Q: What does DFT (r2SCAN) give for cubic YCu2In (Fm-3m, #225) (on the lattice of HfCu2In)?
A: The electron-phonon coupling constant λ is 0.240 and the electrons' mean free path at 300 K is 13.30 nm.